Simulation summary

Task: estimate the HSE06 result for V2Sn (I4/mmm) (-2% biaxial strain in the (100) plane).
Answer: lowest optical phonon at the zone centre (negative if imaginary) 186.7 cm⁻¹

Q: What does PBEsol give for WNi3Pd (#8)?
A: The longitudinal speed of sound in a polycrystal is 5.509 km/s, the transverse speed of sound in a polycrystal is 2.779 km/s and the elastic Debye temperature is 403.5 K.

Q: What does r2SCAN give for Rh2ZnAl (#225) (under uniaxial strain of +2% in the [001] direction, other dimensions fixed) (remark: without LO-TO splitting)?
A: The top optical phonon is 293 cm⁻¹.

Task: estimate the PET-OMAD-S (machine-learned potential) result for RbTaSCl4 (C2) (-1% biaxial strain in the (010) plane).
Answer: volume 26.7 Å³ per atom